Simulation summary

Task: estimate the HISS result for orthorhombic Cu₄Zn₃ in Immm.
Answer: N(E) within ~0.2 eV of EF 0.219 states/eV per atom

Task: estimate the OFR2 result for orthorhombic Ce₂N₂Cl₅ in Cmmm (under 2 GPa) (remark: doubtful).
Answer: N(E) within ~0.2 eV of EF 1.069 states/eV per atom

Q: What does HSE06 give for PtAuO2 in P2/m?
A: The N(E) within ~0.2 eV of EF is 0.083 states/eV per atom.

Task: estimate the LDA result for cubic VIr₃ in Pm-3m (under 2 GPa).
Answer: N(E) within ~0.2 eV of EF 0.550 states/eV per atom, average Fermi velocity 4.820 10⁵ m/s, Voigt–Reuss–Hill shear modulus 252.2 GPa, E_VRH 620.2 GPa, stiffness matrix element C11 636.1 GPa and stiffness matrix element C12 255.1 GPa